DFT results

At the HSE06 hybrid DFT level, hydrogen interstitial defect in a-In-Y-O, In/Y = 5/1 (remark: a learned potential made the glass; not checked against measurements; some of its traps are shallow in r2SCAN, and may ionise in a larger cell) shows a site-to-site standard deviation of the energy difference between the OH configuration with two adjacent trapped electrons and the hydride configuration (q = -1) of 0.36 eV.